## orthorhombic BaGa2Se2Te2 (Cccm), neutral V_{Te}, 42-atom cell
HSE06 results
calculated widest band gap in the vicinity of the Fermi level: 1.817 eV
calculated ε(lowest unoccupied) − ε(highest occupied): 1.817 eV

## rhombohedral Mg2ScBiO6 (R3), Sn_{Bi}, 1 in 4
r²SCAN+D3(BJ) results
calculated widest band gap in the vicinity of the Fermi level: 2.552 eV
calculated ε(lowest unoccupied) − ε(highest occupied): 0.000 eV